Calculated properties

a single V adatom on Ni(111) by transition-state theory on RPBE (remark: the same calculation in r2SCAN+rVV10 missed its lab check on barriers; functionals disagree on its spin) => site-to-site jump frequency per path along the easiest direction at 25 °C 1.3e+11 s⁻¹
beta-silicon nitride [P63/m], pair made of silicon-site aluminum and silicon-site carbon, overall spin moment 1 μB when the defect charge is 0, 0 μB when it is -1, metastable arrangement when it is 0 by r2SCAN + one-dimensional multiphonon theory with HSE06 coupling (remark: from an extrapolated curve; near or past the s-wave limit, so it only shows fast capture; such values missed their lab check badly, and real capture can be far faster) => direct multiphonon hole capture cross-section at 300 K, charge state -1 9.4e-14 cm²
SiH2I2* dissociating into SiHI2* and H* on Ni/Si-terminated NiSi (111) precovered with 1.9 1-dimethylamino-2-propoxide per square nanometre, 1.54 nm² cell, dmap: 1-dimethylamino-2-propoxide by harmonic transition-state theory on optB88-vdW//rev-vdW-DF2 (remark: the same calculation in rev-vdW-DF2 missed its lab check on clean surfaces' barriers; the layer has a lower arrangement that the search missed) => log10 of the forward rate constant in s⁻¹ at 200 °C 12.2, log10 of the forward rate constant in s⁻¹ at 300 °C 12.3, log10 of the forward rate constant in s⁻¹ at 400 °C 12.4, log10(sr) at 300 °C, with sr the reactive sticking coefficient without blocking by the layer 0.0
clean AlN(000-1)-2×2 with Al adatoms, reaction InCH3(g) → InCH3* (adsorption of a growth species), 1.00 nm² cell by ωB97M-V//r2SCAN+rVV10 (remark: not checked against measurements; the molecule splits as it adsorbs) => energy of adsorption (negative when energetically favourable) -3.90 eV
reaction Al(C2H5)2(Cp)* → Al(C2H5)(Cp)* + C2H5* on Al/Ir-terminated IrAl(110) by harmonic transition-state theory on rev-vdW-DF2 (remark: this method missed its lab check on barriers; an adsorbate's ring lies on the surface, and has nearly left its metal) => log10 of the forward rate constant in s⁻¹ at 200 °C 8.9, log10 of the forward rate constant in s⁻¹ at 300 °C 9.7, log10 of the forward rate constant in s⁻¹ at 400 °C 10.3, log10 of the site-normalized backward rate constant in s⁻¹ at unit coverages, 300 °C 5.7
amorphous multicomponent oxide with In, Ga and Zn cations in a mole ratio of 1:2:1, O atom (neighbours Ga at 1.81 Å (which has 4 O), Zn at 1.95 Å (4 O), In at 2.19 Å (6 O)), defect-free, melt-quenched sample 7, broadened by 1 eV, energy scale aligned to the experimental peak of ZnO by r2SCAN with a full core hole (remark: such values missed their lab check; a learned potential made the glass) => oxygen K-edge XAS onset (0.25 Mb cross-section threshold) 532.14 eV, centroid energy of the O K-edge absorption spectrum between 528 and 548 eV 538.35 eV, oxygen K-edge absorption peak energy (1st of 3 peaks) 533.9 eV, O K-edge NEXAFS peak energy (2nd peak out of 3) 537.6 eV, hν at O K-edge XAS peak 3 of 3 545.0 eV
Mo3Al [Pm-3n], Ta on Mo's site by DFT-r2SCAN (remark: not checked against measurements) => dissolution energy of Ta with elemental bulk Ta and Mo as reference states -0.16 eV
OH-covered amorphous SiO2 (4.1 nm⁻²), etch step (*O)3Si(OH) + FNO(g) → (*O)3SiF + OH(NO)(g) (FNO replacing OH), initial d(Si–O) = 1.59, 1.61, 1.64, 1.65 Å at one Si site, 1.45 nm² supercell by ωB97M-V//r2SCAN+rVV10 with a CCSD(T) cluster correction (remark: r2SCAN+rVV10 missed its lab check on barriers; a lower path may exist; one patch of a glass that a learned potential made; one site of one small amorphous model; the saddle may be that of another motion; the surface is metastable, as it has a lower form) => activation barrier relative to the adsorbed state 0.78 eV, transition-state energy vs. reactants at infinite separation 0.32 eV